We ran TASK on SnSr2SbP (Cm) and found that its computed E_g is 0.81 eV.
We ran GGA-PBEsol on MgPb2Sn2Te5 (Cm) and found that its mean atomic volume is 31.0 Å^3/atom.
When NbWAlC (P-3m1) is calculated with r2SCAN+rVV10, the D(E) averaged from about 0.4 eV below to about 0.4 eV above E_F is 0.392 states/eV per atom.
We ran HISS on IrRuBaGe2 (I-4m2) and found that its computed E_g is 0.00 eV.
We ran GGA-PBEsol on AlFeGe (P4/nmm) and found that its D(E) averaged from about 0.2 eV below to about 0.2 eV above E_F is 0.646 states/eV per atom, its Voigt–Reuss–Hill shear modulus is 78.22 GPa, its isotropic Young's modulus in the Voigt–Reuss–Hill (VRH) scheme is 198.5 GPa, its elastic modulus C11 is 254.6 GPa, its elastic modulus C12 is 54.86 GPa and its elastic modulus C13 is 97.29 GPa.
We ran r2SCAN+rVV10 on a 2D slab of TiHf2Se6 (P-31m) (1 layer) and found that its electron affinity (EA) is 5.25 eV.
When Fe-site Ni in IrFeTi2 (Fm-3m) (1 in 8) is calculated with PBEsol+DMFT, the largest paramagnetic-state d-shell local moment at long times is 0.889 μ_B and the maximum instantaneous local moment of a d shell is 1.872 μ_B.
We ran mBEEF on Al2ZnPtCa (100) (I4mm) (12.4 Å film) and found that its D(E) averaged from about 0.2 eV below to about 0.2 eV above E_F is 0.551 states/eV per atom.
We ran r²SCAN on neutral interstitial O in Cu3FrS2 (P-3m1) (36-atom cell, from the pure elements) and found that its formation energy E_f is -0.10 eV.
When CuPt5 (010) (Cmmm) (17.4 Å film) is calculated with GGA-PBEsol, the E_surf is 2.14 J/m².
We ran r2SCAN+D3(BJ) on Se-site S in chalcopyrite AlCuSe2 (1 in 16) and found that its substitutional energy is -0.53 eV.
When Mo-site Li in MoTaN (P4/nmm) (25% Li) is calculated with r²SCAN, the D(E) averaged from about 0.4 eV below to about 0.4 eV above E_F is 0.389 states/eV per atom.
When Al-site Ga in Al2Cu4Ti3 (P-3m1) (1 in 8) is calculated with r²SCAN, the substitutional energy is 0.18 eV.
When Cu2NiCo2 (I4mm) is calculated with MACE-MPA-0 (machine-learned potential) (remark: without LO-TO splitting), the highest-frequency Γ mode without LO–TO splitting is 245 1/cm.
When Sb-site As in Sn2Ni2Sb (P-1) (1 in 6) is calculated with GGA-PBEsol, the D(E) averaged from about 0.4 eV below to about 0.4 eV above E_F is 0.459 states/eV per atom.
When Co2BaN2 (I4/mcm) is calculated with r²SCAN, the unit-cell edge length a is 6.025 Å and the lattice parameter c is 9.018 Å.
When neutral interstitial Cu in InScN2 (P1) (24-atom cell, from the pure elements) is calculated with TPSS (remark: doubtful: it includes the strain energy of another functional's geometry), the formation energy E_f is 3.04 eV.
We ran GGA-PBEsol on Y-site Pt in B1 YN (1 in 16) and found that its substitutional energy is 6.13 eV.
When Ga2AuBa (001) (Cmcm) (7.2 Å film) is calculated with GGA-PBEsol, the D(E) averaged from about 0.2 eV below to about 0.2 eV above E_F is 0.523 states/eV per atom.
We ran r²SCAN on Sn-site Au in α-PbO2-type SnO2 (Pbcn) (25% Au) and found that its total spin moment m_s of the cell is 1 μ_B and its largest on-site spin moment is 0.393 μ_B.
We ran HSE on the (110) surface of ScCoCuIn (F-43m) (6.6 Å film) (remark: doubtful) and found that its workfunction is 3.91 eV.
We ran vdW-DF3-opt1 on Cu-site Pt in CuZrSc4 (P4/mmm) (1 in 4) and found that its D(E) averaged from about 0.4 eV below to about 0.4 eV above E_F is 1.344 states/eV per atom.
When Al3P2Sb (010) (Imm2) (12.1 Å film) is calculated with r²SCAN, the E_surf is 1.00 J/m².
We ran rVV10 on a 2D slab of Pt2Hf3Se10 (C2/m) (1 layer) and found that its m_e* is 0.55 m0.
We ran HSEsol on a neutral Ge vacancy defect (site 5 of 8) in Sn7SiGe8 (Cm) (48-atom cell) (remark: doubtful: a label or description may not fit the structure that was computed) and found that its D(E) averaged from about 0.4 eV below to about 0.4 eV above E_F is 0.152 states/eV per atom.
When GaAlPtAg3 (Pm) is calculated with MS-B86bl, the D(E) averaged from about 0.4 eV below to about 0.4 eV above E_F is 0.275 states/eV per atom.
We ran MACE-MPA-0 (machine-learned potential) on the (100) surface plane of ferruccite (NaBF4) (6.8 Å film) and found that its E_surf is 0.15 J/m².
We ran AM05 on AuLaO (101) (P4/nmm) (10.6 Å film) and found that its VBM depth below vacuum is 3.79 eV.
When Al-site Ir in A15 AlV3 (1 in 8) is calculated with r²SCAN, the D(E) averaged from about 0.4 eV below to about 0.4 eV above E_F is 1.181 states/eV per atom, the spin polarization near the Fermi level is -8.40 % and the largest on-site spin moment is 0.342 μ_B.
We ran r²SCAN on CuCo3Nb2 (Ama2) and found that its D(E) averaged from about 0.4 eV below to about 0.4 eV above E_F is 0.868 states/eV per atom, its spin polarization near the Fermi level is -3.49 % and its largest on-site spin moment is 1.803 μ_B.
We ran r2SCAN+rVV10 on SnO (Pca21) and found that its heat of formation is -1.43 eV/atom. Measurements on SnO (P4/nmm) find a formation enthalpy of -285.8 kJ/mol (298 K).
We ran DFT-LDA on MoZrTi2Se7Te (Pm) (remark: doubtful: it includes the strain energy of another functional's geometry) and found that its mixing enthalpy with respect to Pm Ti2Zr2Se7Te and Pm Ti2Mo2Se7Te is 34.46 meV atom⁻¹.